Computed values

With rev-vdW-DF2, we obtain for orthorhombic Br2Cl2GeNa2 (Cmmm, no. 65) (uniaxially strained by +2% along [010]) a strain energy of 1.125 meV atom⁻¹ and a uniaxial stress (+ tensile, − compressive) of 0.651 GPa.